{"compound": "Pb2CdO2ICl", "space_group": "Cm", "method": "r²SCAN+rVV10", "DOS effective mass m*_DOS (holes) [m0]": 1.7, "hole effective density of states (Nv) at room temperature [per cm³]": 5.6e+19, "valence-band separation Ev1 − Ev2 [eV]": 0.20}
{"compound": "SrCaBr4", "space_group": "P2/m", "method": "r²SCAN+rVV10", "DOS effective mass m*_DOS (holes) [m0]": 1.3, "hole effective density of states (Nv) at room temperature [per cm³]": 3.7e+19, "valence-band separation Ev1 − Ev2 [eV]": 0.33}
{"compound": "C2H6NaO3PSe", "space_group": "P21/c", "method": "r²SCAN+rVV10", "DOS effective mass m*_DOS (holes) [m0]": 5.9, "hole effective density of states (Nv) at room temperature [per cm³]": 3.6e+20, "valence-band separation Ev1 − Ev2 [eV]": 0.00}
{"compound": "TlGaOS", "space_group": "Pca21", "method": "r²SCAN+rVV10", "DOS effective mass m*_DOS (holes) [m0]": 2.6, "hole effective density of states (Nv) at room temperature [per cm³]": 1e+20, "valence-band separation Ev1 − Ev2 [eV]": 0.51}
{"compound": "NaPbBiO3", "space_group": "P21/m", "method": "r²SCAN+rVV10", "DOS effective mass m*_DOS (holes) [m0]": 4.4, "hole effective density of states (Nv) at room temperature [per cm³]": 2.3e+20, "valence-band separation Ev1 − Ev2 [eV]": 0.16}
{"compound": "NaSn(HPO4)F", "space_group": "Pnma", "method": "r²SCAN+rVV10", "DOS effective mass m*_DOS (holes) [m0]": 2.5, "hole effective density of states (Nv) at room temperature [per cm³]": 9.9e+19, "valence-band separation Ev1 − Ev2 [eV]": 0.00}
{"compound": "Li2PoO3", "space_group": "Cmme", "method": "r²SCAN+rVV10", "DOS effective mass m*_DOS (holes) [m0]": 6.4, "hole effective density of states (Nv) at room temperature [per cm³]": 4e+20, "valence-band separation Ev1 − Ev2 [eV]": 0.16}
{"compound": "C6H6Cl2KNO3S", "space_group": "P21/c", "method": "r²SCAN+rVV10", "DOS effective mass m*_DOS (holes) [m0]": 18, "hole effective density of states (Nv) at room temperature [per cm³]": 1.9e+21, "valence-band separation Ev1 − Ev2 [eV]": 0.00}
{"compound": "Sc(NO3)3", "space_group": "P21/c", "method": "r²SCAN+rVV10", "DOS effective mass m*_DOS (holes) [m0]": 8.2, "hole effective density of states (Nv) at room temperature [per cm³]": 5.9e+20, "valence-band separation Ev1 − Ev2 [eV]": 0.00}
{"compound": "monoclinic MnSO3·3H2O", "method": "r²SCAN+U+rVV10", "DOS effective mass m*_DOS (holes) [m0]": 17, "hole effective density of states (Nv) at room temperature [per cm³]": 1.8e+21, "spacing between the uppermost valence band and the next one of like spin [eV]": 0.00}
{"compound": "SmDyS2I2", "space_group": "Pmm2", "method": "r²SCAN+rVV10", "DOS effective mass m*_DOS (holes) [m0]": 1.8, "hole effective density of states (Nv) at room temperature [per cm³]": 6.2e+19, "valence-band separation Ev1 − Ev2 [eV]": 0.03}
{"compound": "InSbSe3", "space_group": "Cmc21", "method": "r²SCAN+rVV10", "DOS effective mass m*_DOS (holes) [m0]": 0.87, "hole effective density of states (Nv) at room temperature [per cm³]": 2e+19, "valence-band separation Ev1 − Ev2 [eV]": 0.71}
{"compound": "BiO(NO3)", "space_group": "Pcca", "method": "r²SCAN+rVV10", "DOS effective mass m*_DOS (holes) [m0]": 9.5, "hole effective density of states (Nv) at room temperature [per cm³]": 7.3e+20, "valence-band separation Ev1 − Ev2 [eV]": 0.00}
{"compound": "InIBr2", "space_group": "P-1", "method": "r²SCAN+rVV10", "DOS effective mass m*_DOS (holes) [m0]": 1.9, "hole effective density of states (Nv) at room temperature [per cm³]": 6.7e+19, "valence-band separation Ev1 − Ev2 [eV]": 0.30}
{"compound": "AgC4N3", "space_group": "Ima2", "method": "r²SCAN+rVV10", "DOS effective mass m*_DOS (holes) [m0]": 6.2, "hole effective density of states (Nv) at room temperature [per cm³]": 3.9e+20, "valence-band separation Ev1 − Ev2 [eV]": 0.01}
{"compound": "TlSO2Br", "space_group": "Pmmn", "method": "r²SCAN+rVV10", "DOS effective mass m*_DOS (holes) [m0]": 2.8, "hole effective density of states (Nv) at room temperature [per cm³]": 1.2e+20, "valence-band separation Ev1 − Ev2 [eV]": 0.00}
{"compound": "Tl2C2O4", "space_group": "P21/c", "method": "r2SCAN", "DOS effective mass m*_DOS (holes) [m0]": 3.5, "hole effective density of states (Nv) at room temperature [per cm³]": 1.7e+20, "valence-band separation Ev1 − Ev2 [eV]": 0.05}
{"compound": "InAlS3", "space_group": "Cmc21", "method": "r²SCAN+rVV10", "DOS effective mass m*_DOS (holes) [m0]": 4.9, "hole effective density of states (Nv) at room temperature [per cm³]": 2.7e+20, "valence-band separation Ev1 − Ev2 [eV]": 0.06}
{"compound": "PbAc2Br8", "space_group": "C2/m", "method": "r²SCAN+rVV10", "DOS effective mass m*_DOS (holes) [m0]": 5.4, "hole effective density of states (Nv) at room temperature [per cm³]": 3.1e+20, "valence-band separation Ev1 − Ev2 [eV]": 0.38}
{"compound": "Pb2CdO2IBr", "space_group": "Cm", "method": "r²SCAN+rVV10", "DOS effective mass m*_DOS (holes) [m0]": 1.4, "hole effective density of states (Nv) at room temperature [per cm³]": 4.1e+19, "valence-band separation Ev1 − Ev2 [eV]": 0.28}
{"compound": "GeSeS", "space_group": "Pmm2", "method": "r²SCAN+rVV10", "DOS effective mass m*_DOS (holes) [m0]": 2.4, "hole effective density of states (Nv) at room temperature [per cm³]": 9.1e+19, "valence-band separation Ev1 − Ev2 [eV]": 1.77}
{"compound": "Ba(NH3)2Se2", "space_group": "P-1", "method": "r²SCAN+rVV10", "DOS effective mass m*_DOS (holes) [m0]": 4.1, "hole effective density of states (Nv) at room temperature [per cm³]": 2.1e+20, "valence-band separation Ev1 − Ev2 [eV]": 0.33}
{"compound": "GaTeI", "space_group": "Pmn21", "method": "r²SCAN+rVV10", "DOS effective mass m*_DOS (holes) [m0]": 1.6, "hole effective density of states (Nv) at room temperature [per cm³]": 4.9e+19, "valence-band separation Ev1 − Ev2 [eV]": 0.14}
{"compound": "TlCl", "space_group": "Cmcm", "method": "r²SCAN+rVV10", "DOS effective mass m*_DOS (holes) [m0]": 0.89, "hole effective density of states (Nv) at room temperature [per cm³]": 2.1e+19, "valence-band separation Ev1 − Ev2 [eV]": 0.11}
{"compound": "AgBiO2", "space_group": "P21/m", "method": "r²SCAN+rVV10", "DOS effective mass m*_DOS (holes) [m0]": 2.6, "hole effective density of states (Nv) at room temperature [per cm³]": 1.1e+20, "valence-band separation Ev1 − Ev2 [eV]": 0.38}
{"compound": "GaPoBr", "space_group": "Pnnm", "method": "r²SCAN+rVV10", "DOS effective mass m*_DOS (holes) [m0]": 0.58, "hole effective density of states (Nv) at room temperature [per cm³]": 1.1e+19, "valence-band separation Ev1 − Ev2 [eV]": 0.00}
{"compound": "RhSeF", "space_group": "C2/m", "method": "r²SCAN+rVV10", "DOS effective mass m*_DOS (holes) [m0]": 4.6, "hole effective density of states (Nv) at room temperature [per cm³]": 2.5e+20, "valence-band separation Ev1 − Ev2 [eV]": 0.44}
{"compound": "ScInBr4", "space_group": "C2/m", "method": "r²SCAN+rVV10", "DOS effective mass m*_DOS (holes) [m0]": 1.9, "hole effective density of states (Nv) at room temperature [per cm³]": 6.6e+19, "valence-band separation Ev1 − Ev2 [eV]": 0.94}
{"compound": "LiMgGa2Br5", "space_group": "Cmc21", "method": "r²SCAN+rVV10", "DOS effective mass m*_DOS (holes) [m0]": 1.0, "hole effective density of states (Nv) at room temperature [per cm³]": 2.5e+19, "valence-band separation Ev1 − Ev2 [eV]": 0.23}
{"compound": "Tl2O2BrCl", "space_group": "Pmm2", "method": "r²SCAN+rVV10", "DOS effective mass m*_DOS (holes) [m0]": 7.1, "hole effective density of states (Nv) at room temperature [per cm³]": 4.7e+20, "valence-band separation Ev1 − Ev2 [eV]": 0.00}
{"compound": "PaICl", "space_group": "C2/m", "method": "r²SCAN+rVV10", "DOS effective mass m*_DOS (holes) [m0]": 5.9, "hole effective density of states (Nv) at room temperature [per cm³]": 3.6e+20, "spacing between the uppermost valence band and the next one of like spin [eV]": 0.00}
{"compound": "LiTlO", "space_group": "Pmmn", "method": "r²SCAN+rVV10", "DOS effective mass m*_DOS (holes) [m0]": 3.7, "hole effective density of states (Nv) at room temperature [per cm³]": 1.8e+20, "valence-band separation Ev1 − Ev2 [eV]": 0.00}